## amorphous SiO2 with 4.1 OH per nm², carrying the product of O-H* + Mo(C6H6)2 → O-Mo(C6H6)(C6H6·H)*, reaction Mo(C6H6)(C6H6·H)* + H2 → MoH(C6H6)(C6H6·H)* + H* (with that H on an atom that held the fragment, and then MoC12H14 leaves to the gas), surface cell area 1.45 nm², p = 10 Pa
transition-state theory on HSE06-D3(BJ)//r²SCAN+rVV10 results
remark: not checked against measurements; one patch of a glass that a learned potential made; the precursor's own reaction is doubtful; the slab has a lower form; with estimated vibrations
Arrhenius activation energy for desorption of the gaseous product at 250 °C: 1.42 eV
log10 k_des (k_des in s⁻¹) for the gaseous product at 250 °C: 5.6